DFT results

Ga6Al2As3Sb5 (space group Pm) by HSE06 hybrid DFT -> calculated widest gap near the Fermi level 1.003 eV, calculated gap between filled and empty levels 1.003 eV
AuHS (space group Aem2), neutral gold vacancy defect, 48-atom cell by r2SCAN+D4 -> calculated widest gap near the Fermi level 2.267 eV, calculated gap between filled and empty levels 0.000 eV
Al4Te3SSe2 (space group Cm) by r2SCAN meta-GGA -> mean electron effective mass 0.41 m_e
Mo6IrCu (space group Pm-3), neutral iridium vacancy defect, 32-atom cell, from the pure elements by DFT (PBEsol) -> formation energy 3.5 eV
SrCaSi (space group F-43m), (110) surface, 7.8 Å film by HSE06 hybrid DFT -> mean distance to the nearest neighbour 3.108 Å, distance between the film's outermost nuclei 5.417 Å, shortest distance between two atoms 3.033 Å
(010)-oriented BaAu2GeTe4 surface (space group I222), 11.9 Å film by DFT (PBEsol) -> electron affinity 4.6 eV
MnPd3Al4 (space group P4/mmm) by MACE-MPA-0 (machine-learned potential) -> bulk modulus 125 GPa
BaZn2AlSn (space group I4mm), substitutional indium on the aluminum site, 1 in 5 by r2SCAN+SOC -> density of states within about 0.4 eV of the Fermi level 0.325 states/eV per atom
(110)-oriented La2O surface (space group P4/mmm), 10.2 Å film by BLYP -> density of states within about 0.2 eV of the Fermi level 1.039 states/eV per atom
In3PSb2 (space group P3m1) by r2SCAN+rVV10 -> calculated gap between filled and empty levels 0.000 eV
YSi3 (space group I4/mmm), substitutional cadmium on the yttrium site (site 2 of 2), 1 in 8 by DFT-LDA (remark: doubtful) -> substitution energy 3.4 eV
(10-10)-oriented MnCuGa surface (space group P-62m), 14.1 Å film by DFT (PBEsol) -> work function 4.7 eV
Li4BaAs2 (space group R-3m), Si substituting for As, 1 in 14 by optB88-vdW (remark: doubtful: the moment doesn't fit the electron count, so bands are partly filled on this k-mesh) -> net spin moment of the cell 0.741 μB, largest spin moment on one atom 0.256 μB
PtCu3 (space group Pm-3m), Mo substituting for Cu, 1 in 24 by MS-PBEl (remark: doubtful: it includes the strain energy of another functional's geometry) -> substitution energy 0.5 eV
ordered W0.5Mo0.5Rh (space group I4/mmm), neutral molybdenum-on-tungsten antisite, 32-atom cell by r2SCAN meta-GGA -> density of states within about 0.4 eV of the Fermi level 0.563 states/eV per atom
CaAuAl (space group Pnma), neutral Al-on-Ca antisite, 24-atom cell by DFT (PBEsol) -> density of states within about 0.4 eV of the Fermi level 0.443 states/eV per atom